Simulation summary

Within RPBE+D3, AgAu (P4/mmm) (1 + 1 superlattice) is found to have an atomic volume of 18.1 Å^3/atom. TaWN (R3m) (1 + 1 superlattice) was studied in r2SCAN+rVV10, where its atomic volume equals 12.7 Å^3/atom. Within WC, the manganese ruthenium oxide MnRuO<sub>3</sub> (No. 161) is found to have an atomic volume of 10.0 Å^3/atom. Mg2Zn2SSeTe2 (P4mm) (1 + 1 superlattice) was studied in MACE-MPA-0 (machine-learned potential), where its atomic volume equals 22.8 Å^3/atom.